[r2SCAN] Fe₂Pt₈Ag (space group C2/m): resistivity times mean free path along worst axis = 18.1 ×10⁻¹⁶ Ω m², spin polarisation of current = 33 %
[r2SCAN] V₆C₂N (space group P3̄1m): resistivity times mean free path along worst axis = 18.8 ×10⁻¹⁶ Ω m²
[r2SCAN] Ta3WMn8 (space group P1): resistivity times mean free path along worst axis = 24.0 ×10⁻¹⁶ Ω m², spin polarisation of current = 10 %
[r2SCAN] W5RuIr6 (space group Immm): resistivity times mean free path along worst axis = 14.3 ×10⁻¹⁶ Ω m²
[r2SCAN] MgRh₂B (space group Pmma): resistivity times mean free path along worst axis = 16.1 ×10⁻¹⁶ Ω m²
[r2SCAN] LaRh₃Si₂ (space group Imma): resistivity times mean free path along worst axis = 59.8 ×10⁻¹⁶ Ω m²
[r2SCAN] Ba₆IrPd₂Au (space group R3): resistivity times mean free path along worst axis = 51.0 ×10⁻¹⁶ Ω m², spin polarisation of current = -20 %
[r2SCAN] Mg6Zn6In (space group Immm): resistivity times mean free path along worst axis = 11.9 ×10⁻¹⁶ Ω m²
[r2SCAN] Mn₂Cu (space group P1̄): resistivity times mean free path along worst axis = 43.9 ×10⁻¹⁶ Ω m²
[r2SCAN] Mg₆InSn₂ (space group Immm): resistivity times mean free path along worst axis = 12.7 ×10⁻¹⁶ Ω m²
[r2SCAN] Mn₂PdCuN (space group P4/mmm): resistivity times mean free path along worst axis = 34.6 ×10⁻¹⁶ Ω m²
[r2SCAN+rVV10] Y₃Ag₃SnSe₈ (space group R3̄m): resistivity times mean free path along worst axis = 737 ×10⁻¹⁶ Ω m²
[r2SCAN] Y3AuZn2 (space group P4/mmm): resistivity times mean free path along worst axis = 19.2 ×10⁻¹⁶ Ω m²
[r2SCAN] PdPtCu2 (space group Cmmm): resistivity times mean free path along worst axis = 10.8 ×10⁻¹⁶ Ω m²
[r2SCAN] La₆IrPd₃ (space group P2₁/c): resistivity times mean free path along worst axis = 42.2 ×10⁻¹⁶ Ω m²
[r2SCAN] TmZrSb (space group I4/mmm): resistivity times mean free path along worst axis = 23.4 ×10⁻¹⁶ Ω m², spin polarisation of current = 10 %
[r2SCAN] YSc (space group Cm): resistivity times mean free path along worst axis = 80.0 ×10⁻¹⁶ Ω m²
[r2SCAN] SrGa (space group Pnma): resistivity times mean free path along worst axis = 38.0 ×10⁻¹⁶ Ω m²
[r2SCAN] La₆MgCu₂ (space group Immm): resistivity times mean free path along worst axis = 32.7 ×10⁻¹⁶ Ω m²
[r2SCAN] Tm2Co12P7 (space group P-6): resistivity times mean free path along worst axis = 71.3 ×10⁻¹⁶ Ω m², spin polarisation of current = 39 %
[r2SCAN] Cu2AlSe2S (space group Cc): resistivity times mean free path along worst axis = 35.7 ×10⁻¹⁶ Ω m²
[r2SCAN] Re4Al11 (space group P-1): resistivity times mean free path along worst axis = 74.8 ×10⁻¹⁶ Ω m²
[r2SCAN+rVV10] Y6IrBi2 (space group P-62m): resistivity times mean free path along worst axis = 66.5 ×10⁻¹⁶ Ω m², spin polarisation of current = 51 %
[r2SCAN] TiPdAu₄ (space group C2/m): resistivity times mean free path along worst axis = 22.9 ×10⁻¹⁶ Ω m²